Calculated properties

Calculations on cubic BaNbO3 (100)/rock-salt MgO (100) with r2SCAN+rVV10 yield a shortest interatomic distance across the interface of 2.15 Å and an interface dipole barrier of 0.346 eV.
With r2SCAN+rVV10, we obtain for V2Re2C [P-3m1, trigonal] (partner: Ru(0001)) a r2SCAN+rVV10 work of adhesion Wad with Ru(0001) of 6.82 J m-2.
Calculations on cubic TaN (100) deposited on trigonal MgO2H2 (0001) with r2SCAN+rVV10 with HSE06 band edges (remark: this method failed a lab check: a barrier's change between two metals on one substrate) yield a Schottky barrier height for electrons of 2.82 eV and a Schottky barrier height for holes of 3.73 eV.
With r2SCAN+rVV10, we obtain for P6/mmm FeSn(10-10) on P42/mnm TiO2(101) (remark: this method failed a lab check: work of separation) a work of separation of 1.23 J m-2.
Calculations on cubic MgS (100)/spinel MgSc2S4 (100), lattice match 2 with r2SCAN+rVV10 yield a work of separation of 0.414 J m-2, a shortest interatomic distance across the interface of 2.51 Å and an interface dipole barrier of -1.11 eV.
Calculations on InAs/Al0.75Ga0.25Sb on In0.875Al0.125As(001) with HSE06 + SOC yield a barrier height for electrons going from InAs to Al0.75Ga0.25Sb of 1.27 eV, a barrier height for holes going from InAs to Al0.75Ga0.25Sb of -0.353 eV, a calculated Eg(InAs) of 0.308 eV and a calculated Eg(Al0.75Ga0.25Sb) of 1.23 eV.
Calculations on Pm-3m HfRu(111) on R-3m CdCl2(0001) with r2SCAN+rVV10 (remark: this method failed a lab check: work of separation) yield a work of separation of 1.13 J m-2.
With r²SCAN, we obtain for VW3C4 [P63/mmc, hexagonal] a rigidity modulus of 249 GPa and a tensile modulus of 612 GPa.
Calculations on orthorhombic W2C (101)/cubic BAs (111)B, lattice match 2 with r2SCAN+rVV10 yield a shortest interatomic distance across the interface of 1.61 Å and an interface dipole barrier of -0.583 eV.
Calculations on MgPd11P2 [P4/mmm, tetragonal] with r²SCAN yield a magnetic moment per atom of 0.00 μB per atom.
With r2SCAN+rVV10 with HSE06 band edges, we obtain for orthorhombic PbZrO3 (100) grown on tetragonal PbTiO3 (100) a barrier height for holes going from PbZrO3 to PbTiO3 of 0.0859 eV and a barrier height for electrons going from PbTiO3 to PbZrO3 of 0.762 eV.
Calculations on ScZr2Ti2Os5 [P4/mmm, tetragonal] (partner: MgO(001)) with r2SCAN+rVV10 yield a r2SCAN+rVV10 work of adhesion to MgO(001) of 2.47 J m-2.
Calculations on P63/mmc Ru(10-11) on Fm-3m CoSi2(110), fit 3 with r2SCAN+rVV10 yield a work of separation of 4.80 J m-2, a shortest interatomic distance across the interface of 2.28 Å and a contact potential Vc of 0.00262 eV.
Calculations on α-Al (100)/α-B6O (10-11) with r2SCAN+rVV10 yield a shortest interatomic distance across the interface of 1.86 Å and an interface dipole barrier of -0.491 eV.
Calculations on Ta8Ni7B6 [R-3, rhombohedral] with r²SCAN (remark: the magnetic order is undecided) yield a maximum on-site magnetic moment of 0.52 μ_B, a Js of 0.13 T, a Fermi-level spin polarization magnitude of 2 % and a ferromagnetic stabilization energy relative to the lowest competing magnetic order of 0.2 meV per magnetic atom.
Calculations on the Zn0.25Cd0.75Se/MgSe heterojunction on InP(001) with HSE06 + SOC yield a barrier height for electrons going from Zn0.25Cd0.75Se to MgSe of 1.12 eV, a barrier height for holes going from Zn0.25Cd0.75Se to MgSe of 0.900 eV, a calculated Eg(Zn0.25Cd0.75Se) of 1.51 eV and a calculated Eg(MgSe) of 3.52 eV.